First-principles data

[r2SCAN+rVV10] BiSbAs (P3m1, #156): theoretical density = 7.76 g cm⁻³, cohesive energy Ec = 2.82 eV/atom, density of states at the Fermi level = 0.061 per eV per atom
[r2SCAN] BaTl2In2 intermetallic (I4/mmm, #139): theoretical density = 8.12 g cm⁻³, formation energy ΔEcp relative to the most competing phases = 6 meV per atom, cohesive energy Ec = 2.61 eV/atom, density of states at the Fermi level = 0.37 per eV per atom
[vdW-DF-cx] Li2PdF4 (P-1): theoretical density = 3.53 g cm⁻³
[r2SCAN+rVV10] TlOH (P21): theoretical density = 7.71 g cm⁻³, formation energy ΔEcp relative to the most competing phases = -4 meV per atom, cohesive energy Ec = 3.40 eV/atom [experiment: TlOH (phase not stated): density = 7.4 g/cm³]
[r2SCAN] TiPt3 intermetallic (I4/mmm, #139): theoretical density = 17.42 g cm⁻³, cohesive energy Ec = 6.34 eV/atom, density of states at the Fermi level = 0.42 per eV per atom
[r2SCAN+rVV10] MnH3AsO6 (P1, #1): theoretical density = 3.97 g cm⁻³, formation energy ΔEcp relative to the most competing phases = 19 meV per atom, cohesive energy Ec = 4.18 eV/atom
[r2SCAN+rVV10] mercury monobromide (I4/mmm, #139): theoretical density = 7.80 g cm⁻³, cohesive energy Ec = 1.60 eV/atom [experiment: density = 7.51 g/cm³]
[r2SCAN] LuRh3C (lutetium rhodium carbide) (Pm-3m, #221): theoretical density = 11.78 g cm⁻³, formation energy ΔEcp relative to the most competing phases = 27 meV per atom, cohesive energy Ec = 6.24 eV/atom, density of states at the Fermi level = 0.08 per eV per atom